DFT results

Task: estimate the PBEsol result for FePd (iron palladium) (No. 166).
Answer: calculated band gap 0.0 eV

Task: estimate the HSE06@PBE result for a (001) slab of γ-lithium aluminum oxide (4.7 Å thick).
Answer: calculated band gap 5.1 eV